DFT results

SnPbSr$_2$O$_6$ in P4/mmm by DFT (r2SCAN) → volume 14 Å³ per atom
W in Im-3m, -1.5% biaxial strain in the (110) plane by DFT (r2SCAN) → density of states within about 0.2 eV of the Fermi level 0.434 states/eV per atom, mean Fermi velocity 8.702 10⁵ m/s